Crystal, Space group, Method, Remark, Result, experiment
PbSbSeSF, C2/m, HSE06+D3, without LO-TO splitting, top optical phonon 334 cm⁻¹, -
CuSeO3, Pnma, r²SCAN+U, -, energy of formation -0.9 eV per atom, "CuSeO3 (orthorhombic, Pbca): formation enthalpy = -431.5 kJ/mol (298 K)"